Calculated properties

α-Pt₂Si(101)/tetragonal ZrO₂(001) interface | r2SCAN+rVV10 | shortest nearest-neighbour distance across the interface: 1.75 angstrom | interface dipole: 0.86 eV